Sr₄AlSn₃ [Pmm2] by DFT-r2SCAN → EFG tensor eigenvalue V_zz for Al 0.87 ×10²¹ V/m², asymmetry parameter of the electric field gradient at Al 0.59, magnitude of e²qQ/h at the Al site 3.08 MHz, highest nuclear quadrupole resonance frequency of aluminum 0.873 MHz